Calculated properties

* alpha-Al2O3, complex formed by a vacancy on the O sublattice and C at the O position, charge -1, spin 1/2, about C1 symmetry, nucleus: C with 4 Al at 1.85 to 1.91 Å, part of the defect, 4.03 Å from the atom with the most spin: DD-PBE0 on HSE06 geometries isotropic HFCC for ¹³C 48.8 MHz, ¹³C anisotropic hyperfine parameter b (A∥ = a + 2b) 18.9 MHz, spin density integrated over the atom's Voronoi cell 0.194 electrons
* elementary step HI(ads) + F(ads) → HF(ads) + I(ads) on Mo(110): harmonic transition-state theory on r2SCAN+rVV10//rev-vdW-DF2 (remark: the same calculation in rev-vdW-DF2 missed its lab check on barriers) log10 of the forward rate coefficient in s⁻¹ per surface site at 200 °C, for unit coverages of the reactants 12.0, log10 of the forward rate coefficient in s⁻¹ per surface site at 300 °C, for unit coverages of the reactants 12.1, log10 of the forward rate coefficient in s⁻¹ per surface site at 400 °C, for unit coverages of the reactants 12.2, log10 of the reverse rate coefficient in s⁻¹ per surface site at 300 °C, for unit coverages of the reacting species 4.9
* ordered Mg0.75Hg0.25 (space group P6_3/mmc), structure optimized with r2SCAN: GGA-PBEsol Sharvin conductance per unit area through the (0001) plane 0.368 ×10¹⁵ S/m², Sharvin conductance per unit area through the (10-10) plane 0.469 ×10¹⁵ S/m², Sharvin conductance per unit area through the (11-20) plane 0.471 ×10¹⁵ S/m², Sharvin conductance per unit area through the (10-11) plane 0.448 ×10¹⁵ S/m²
* amorphous SiO2 surface bearing 4.1 OH per square nanometer, etch step (*O)3Si(OH) + H2O(g) + NH3(g) → (*O)2Si(OH)2 + *OH + NH3(g) (H2O breaking the Si-O back bond, with NH3 as the proton's relay), Si site with initial Si-O bond lengths of 1.59, 1.62, 1.64 and 1.65 Å, cleavage of the 1.62 Å bond, 1.45 nm² surface cell: HSE06-D3(BJ)//r2SCAN+rVV10 (remark: r2SCAN+rVV10 missed its lab check on barriers; a better way to the gas may need less; one patch of a glass that a learned potential made; one site of one small amorphous model; the saddle covers only part of the step; the surface is metastable, as it has a lower form) overall activation barrier including desorption (largest uphill energy difference from any state to a later one) 1.79 eV
* a-Si3N4 with 4.3 NH2/nm² and 4.3 NH/nm², reaction [C2H3O2]* + Hf(MeCp)2Me(OMe) → Me* + [C2H3O2]Hf(MeCp)2(OMe) (Hf(MeCp)2Me(OMe) = methoxo(methyl)bis(methylcyclopentadienyl)hafnium) at a full inhibitor layer of acetic acid (bound by AcOH + NH2* → C2H3O2* + NH3; 4.3 per nm²), at a gas pressure of 10 Pa, in a 1.16 nm² simulation cell: transition-state theory on ωB97M-V//r2SCAN+rVV10 (remark: not checked against measurements; an unconfirmed saddle; its edge-sharing tetrahedra may be unusually reactive; one patch of a glass that a learned potential made; the separated products may be too high; the slab has a lower form; with estimated vibrations) log10 of the net turnover frequency in s⁻¹ at 150 °C, neglecting competing reactions -26.8, log10 of the net turnover frequency in s⁻¹ at 250 °C, neglecting competing reactions -22.6, log10 of the net turnover frequency in s⁻¹ at 350 °C, neglecting competing reactions -19.8
* *CH3CHCH2 → *CH3CHCH + *H on the Co/Si-terminated CoSi(100) facet: rev-vdW-DF2 breaking C-H bond distance at the TS 1.42 angstrom, magnitude of the TS imaginary frequency with the slab atoms held fixed 474 1/cm, net adsorbate charge at the transition state from Bader analysis -0.74 e, ZPE correction to E_a,fwd -0.14 eV
* amorphous 1:1:4 indium-gallium-zinc oxide, O atom (bonded to 2 In and 1 Zn; to 2 In and 2 Zn without the defect; 3.54 Å from the defect) at interstitial H (charge -1; as a hydroxyl; nearest metals Ga at 2.5 Å, Zn at 2.7 Å, In at 2.8 Å, Ga at 3.4 Å and Zn at 3.6 Å): HSE06 on r2SCAN geometries (remark: such values missed their lab check; a learned potential made the glass; metals trap two of the electrons, and in HSE06 such forms are almost never as stable as charge +1; includes a lasting rearrangement of the glass; the sign means little, as η is near 1) ¹⁷O quadrupole coupling constant (C_Q) 4.16 MHz
* Si4O5N2 (amorphous), one Ar atom, at one cell's limiting aperture, a ring window of 6 Si, 3 N and 3 O atoms, centered 2.01 Å from the closest atom of the undeformed glass, nearest contact Ar–O 2.62 Å: r2SCAN on r2SCAN+rVV10 geometries (remark: not checked against measurements; a learned potential made the glass) permeation barrier (highest point on the lowest-barrier path through the glass, relative to the free gas) 1.98 eV, activation energy for diffusion, from the most stable site to the top of the easiest path through the glass 2.03 eV
* the reaction CH3CH(CH3)NCHCNC(CH3)CH3* → CH3CH(CH3)NCHCNC(CH2)CH3* + H* on Si-terminated NiSi2(111): r2SCAN+rVV10//rev-vdW-DF2 (remark: not checked against measurements) energy change of the surface reaction, each species adsorbed on its own -0.30 eV
* Si0.5Ge0.5(100)-(2×1), with one Cl on each dimer atom, etch step (*Ge)2(*SiCl)GeCl + HCl(g) → (*Ge)2GeCl2 + *SiHCl (HCl breaking the Ge-Si dimer bond), at the Ge that starts bonded to Cl at 2.16, Ge at 2.44, Ge at 2.45 and Si at 2.47 Å, whose 2.47 Å bond breaks, 1.22 nm² cell: r2SCAN+rVV10 (remark: not checked against measurements; one random arrangement of the alloy) adsorption energy E_ads before reaction (negative = exothermic) -0.17 eV, E_rxn (product minus isolated reactants) 0.08 eV
* gaseous CuI2, name: copper diiodide: binary-encounter-Bethe (BEB) theory on Hartree-Fock orbitals with an ωB97M-V threshold (remark: not checked against measurements; its ionization threshold is unsure; Hartree-Fock's electronic state may differ from DFT's) peak electron-impact TICS 12.4 Å², position of the maximum in the electron ionisation cross-section 64 eV
* InGaZnO4 (space group R3m) doped with 3.1×10²¹ cm⁻³ Se on 6.25% of the O sites, crystal with Ga and Zn in separate layers, periodic array of neutral dopants, site beside 1 Ga and 3 Zn, at the undoped r2SCAN lattice, site symmetry 3m, no spin-orbit coupling: LAK on r2SCAN geometries (remark: not checked against measurements; another form is close in energy, and other methods may prefer it; the valence band edge is ill-defined) shift of the lowest VBM sublevel (doped − undoped) -1.262 eV, SW of the lowest VBM sublevel 7 %, energy shift upon doping of the second-lowest component of the split valence band maximum -0.504 eV, spectral weight carried by the second-lowest component of the split valence band maximum 21 %, shift on doping of the third-lowest level into which the valence band edge splits 0.636 eV, spectral weight of the third-lowest level into which the valence band edge splits 46 %
* adlayer of atomic Mo on Mo/Si-terminated tetragonal MoSi2(110), surface cell area 1.25 nm²: rev-vdW-DF2 (remark: at best metastable in rev-vdW-DF2) φ (coverage 17.6 nm⁻²) 4.18 eV, mean net charge per adsorbate from Bader analysis, coverage 17.6 per nm² 0.02 e
* H interstitial near the amorphous Hf0.5Zr0.5O2/amorphous SiO2 interface, 4.5 Å deep in the amorphous Hf0.5Zr0.5O2 measured from interface #1, number of bonds: 1 to O for charge +2 e, 1 to Hf and 1 to Zr for charge -2 e: HISS (remark: one site in one model; the H stays a proton, with its electrons on the stack's own atoms; its depth differs with its charge; the same calculation in HSE06 missed its lab check) U_eff (q = 0) -2.84 eV, U_eff (q = -1) 2.67 eV
* one Ag atom filling a single Si vacancy 4.9 Å beneath the Ni/Si-terminated (111) facet of NiSi, unit cell with b < a < c: BEEF-vdW on rescaled rev-vdW-DF2 geometries (remark: the same calculation in rev-vdW-DF2 missed its lab check on pure metals) substitution energy E_sub (Ag on the Si site, elemental solid reference states) 1.84 eV
* gaseous HN3, name: hydrazoic acid: PBE0-D3(BJ)//ωB97X-D3(BJ) vertical ionization energy 10.74 eV, IP_ad 10.66 eV